First-principles data

We ran r2SCAN with half a core hole on an O atom (of a hydroxyl; neighbours Ga at 1.87 Å (which has 5 O), In at 2.19 Å (5 O); H at 0.978 Å; 0.98 Å from the defect) at interstitial H (charge +1; as a hydroxyl; nearest metals Ga at 2.4 Å, Ga at 2.5 Å, In at 2.7 Å, Ga at 2.8 Å and Ga at 3.0 Å) in amorphous InGaO_x (In/Ga = 1/5) (remark: such values missed their lab check; a learned potential made the glass) and found that its O K-edge onset energy relative to that of the same atom in the defect-free cell is 2.36 eV and its O K-edge absorption centroid shift relative to the same atom without the defect is 1.31 eV.
We ran LAK with a full core hole on r2SCAN geometries on an O atom (of a hydroxyl; neighbours In at 2.15 Å (which has 6 O), In at 2.19 Å (6 O), In at 2.48 Å (6 O); H at 0.964 Å; 0.96 Å from the defect) at interstitial H (charge +1; as a hydroxyl; nearest metals In at 2.6 Å, Zn at 2.7 Å, In at 2.8 Å, Ga at 3.0 Å and In at 3.1 Å) in reduced-density amorphous InGaZnO4 (ρ = 5.53 g cm⁻³) (remark: such values missed their lab check; a learned potential made the glass) and found that its O K-edge onset energy relative to that of the same atom in the defect-free cell is 1.48 eV and its O K-edge absorption centroid shift relative to the same atom without the defect is 1.17 eV.
We ran r2SCAN with a full core hole on an O atom (of a hydroxyl; neighbours Zn at 2.12 Å (which has 4 O), In at 2.13 Å (5 O), In at 2.25 Å (6 O); H at 1.023 Å; 1.02 Å from the defect) at interstitial H (charge +1; as a hydroxyl; nearest metals In at 2.6 Å, In at 2.7 Å, In at 2.7 Å, Zn at 2.8 Å and In at 2.9 Å) in amorphous InZnO_x (In/Zn = 2/1) (remark: such values missed their lab check; a learned potential made the glass; includes a lasting rearrangement of the glass) and found that its O K-edge onset energy relative to that of the same atom in the defect-free cell is 1.37 eV and its O K-edge absorption centroid shift relative to the same atom without the defect is 1.14 eV.
We ran LAK with a full core hole on r2SCAN geometries on an O atom (neighbours In at 2.16 Å (which has 5 O), In at 2.17 Å (6 O), In at 2.28 Å (4 O), In at 2.59 Å (5 O); 3.4 Å from the defect) at an O vacancy (charge 0; the missing O was bonded to 2 In and 2 Ga; nearest metals In at 2.1 Å, In at 2.1 Å, Ga at 2.1 Å, Ga at 2.4 Å and In at 3.5 Å) in amorphous 3:2:1 indium-gallium-zinc oxide (remark: such values missed their lab check; a learned potential made the glass) and found that its O K-edge onset energy relative to that of the same atom in the defect-free cell is -0.71 eV and its O K-edge absorption centroid shift relative to the same atom without the defect is 0.05 eV.
We ran LAK with a full core hole on r2SCAN geometries on an O atom (neighbours Zn at 1.89 Å (which has 4 O), Zn at 1.95 Å (4 O), Zn at 1.98 Å (4 O), Zn at 2.05 Å (4 O); 3.9 Å from the defect) at an O vacancy (charge +2; the missing O was bonded to 2 In and 2 Zn; nearest metals In at 2.2 Å, Zn at 2.2 Å, In at 2.4 Å, Zn at 2.5 Å and Zn at 3.2 Å) in amorphous InZnO_x (In/Zn = 1/5) (remark: such values missed their lab check; a learned potential made the glass; the structure isn't a minimum in HSE06) and found that its O K-edge onset energy relative to that of the same atom in the defect-free cell is 0.38 eV and its O K-edge absorption centroid shift relative to the same atom without the defect is -0.01 eV.
When an O atom (neighbours Ga at 1.91 Å (which has 5 O), Zn at 2.01 Å (5 O), Zn at 2.06 Å (4 O), Zn at 2.07 Å (4 O); 2.72 Å from the defect) at an O vacancy (charge 0; the missing O was bonded to 2 Ga and 1 Zn; nearest metals Ga at 1.5 Å, Ga at 1.6 Å, Zn at 2.3 Å, Zn at 3.3 Å and Ga at 3.6 Å) in amorphous GaZnO_x (Ga/Zn = 1/1) is calculated with r2SCAN with half a core hole (remark: such values missed their lab check; a learned potential made the glass), the O K-edge onset energy relative to that of the same atom in the defect-free cell is -0.71 eV and the O K-edge absorption centroid shift relative to the same atom without the defect is -0.19 eV.
When an O atom (neighbours Ga at 1.84 Å (which has 4 O), Zn at 1.89 Å (4 O), Ga at 1.90 Å (4 O); 2.04 Å from the defect) at an O vacancy (charge +2; the missing O was bonded to 1 Ga and 2 Zn; nearest metals Zn at 1.9 Å, Ga at 2.2 Å, Zn at 2.6 Å, Ga at 3.2 Å and Ga at 3.9 Å) in amorphous Ga-Zn oxide (Ga:Zn = 1:2) is calculated with r2SCAN with a full core hole (remark: such values missed their lab check; a learned potential made the glass; includes a lasting rearrangement of the glass), the O K-edge onset energy relative to that of the same atom in the defect-free cell is 0.87 eV and the O K-edge absorption centroid shift relative to the same atom without the defect is 0.08 eV.
We ran r2SCAN with half a core hole on an O atom (neighbours Ga at 1.87 Å (which has 4 O), Ga at 1.89 Å (4 O), Ga at 1.93 Å (4 O); 1.67 Å from the defect) at an O vacancy (charge +2; the missing O was bonded to 1 In and 2 Ga; nearest metals Ga at 2.0 Å, Ga at 2.1 Å, In at 2.2 Å, Ga at 3.3 Å and Ga at 3.5 Å) in amorphous In-Ga oxide (In:Ga = 1:2) (remark: such values missed their lab check; a learned potential made the glass) and found that its O K-edge onset energy relative to that of the same atom in the defect-free cell is 0.30 eV and its O K-edge absorption centroid shift relative to the same atom without the defect is -0.33 eV.
We ran LAK with a full core hole on r2SCAN geometries on an O atom (neighbours Ga at 1.85 Å (which has 5 O), Ga at 1.90 Å (3 O), Zn at 1.97 Å (5 O); 3.24 Å from the defect) at an O vacancy (charge 0; the missing O was bonded to 3 Ga; nearest metals Ga at 1.5 Å, Ga at 1.7 Å, Ga at 2.9 Å, Ga at 3.0 Å and Zn at 3.5 Å) in amorphous GaZnO_x (Ga/Zn = 5/1) (remark: such values missed their lab check; a learned potential made the glass) and found that its O K-edge onset energy relative to that of the same atom in the defect-free cell is -0.34 eV and its O K-edge absorption centroid shift relative to the same atom without the defect is 0.14 eV.
We ran r2SCAN with a full core hole on an O atom (neighbours Zn at 1.99 Å (which has 3 O), Zn at 2.01 Å (4 O), In at 2.14 Å (5 O), In at 2.19 Å (6 O); 3.48 Å from the defect) at an O vacancy (charge +2; the missing O was bonded to 2 In and 1 Zn; nearest metals In at 2.1 Å, Zn at 2.2 Å, In at 2.3 Å, Zn at 2.6 Å and Zn at 3.2 Å) in amorphous In-Zn oxide (In:Zn = 1:2) (remark: such values missed their lab check; a learned potential made the glass) and found that its O K-edge onset energy relative to that of the same atom in the defect-free cell is -0.19 eV and its O K-edge absorption centroid shift relative to the same atom without the defect is 0.05 eV.
We ran LAK with a full core hole on r2SCAN geometries on an O atom (of a hydroxyl; neighbours In at 2.18 Å (which has 5 O), In at 2.18 Å (6 O), In at 2.39 Å (6 O); H at 0.976 Å; 0.98 Å from the defect) at interstitial H (charge +1; as a hydroxyl; nearest metals In at 2.5 Å, In at 2.6 Å, In at 2.7 Å, Ga at 2.8 Å and Ga at 2.8 Å) in amorphous InGaO_x (In/Ga = 1/1) (remark: such values missed their lab check; a learned potential made the glass; includes a lasting rearrangement of the glass) and found that its O K-edge onset energy relative to that of the same atom in the defect-free cell is 2.48 eV and its O K-edge absorption centroid shift relative to the same atom without the defect is 1.05 eV.
When an O atom (neighbours Zn at 1.91 Å (which has 4 O), Zn at 1.97 Å (3 O), In at 2.04 Å (4 O); 2.39 Å from the defect) at an O vacancy (charge 0; the missing O was bonded to 2 In and 2 Zn; nearest metals Zn at 1.6 Å, Zn at 1.8 Å, In at 1.8 Å, In at 2.5 Å and Zn at 3.7 Å) in amorphous 3:1:1 indium-gallium-zinc oxide is calculated with LAK with a full core hole on r2SCAN geometries (remark: such values missed their lab check; a learned potential made the glass), the O K-edge onset energy relative to that of the same atom in the defect-free cell is -0.36 eV and the O K-edge absorption centroid shift relative to the same atom without the defect is 0.10 eV.
We ran r2SCAN with half a core hole on an O atom (neighbours Ga at 1.85 Å (which has 4 O), In at 2.19 Å (5 O), In at 2.20 Å (6 O), In at 2.39 Å (6 O); 2.52 Å from the defect) at an O vacancy (charge +2; the missing O was bonded to 3 In; nearest metals In at 1.8 Å, In at 2.1 Å, In at 2.5 Å, In at 3.3 Å and Ga at 3.3 Å) in amorphous InGaO_x (In/Ga = 2/1) (remark: such values missed their lab check; a learned potential made the glass; includes a lasting rearrangement of the glass) and found that its O K-edge onset energy relative to that of the same atom in the defect-free cell is -0.05 eV and its O K-edge absorption centroid shift relative to the same atom without the defect is -0.22 eV.
We ran r2SCAN with a full core hole on an O atom (of a hydroxyl; neighbours Zn at 1.97 Å (which has 4 O), Zn at 2.00 Å (4 O), Zn at 2.38 Å (4 O); H at 0.982 Å; 0.98 Å from the defect) at interstitial H (charge +1; as a hydroxyl; nearest metals Zn at 2.3 Å, Zn at 2.4 Å, Ga at 2.8 Å, Zn at 3.1 Å and Ga at 3.2 Å) in amorphous 1:1:2 indium-gallium-zinc oxide (remark: such values missed their lab check; a learned potential made the glass) and found that its O K-edge onset energy relative to that of the same atom in the defect-free cell is 1.61 eV and its O K-edge absorption centroid shift relative to the same atom without the defect is 0.70 eV.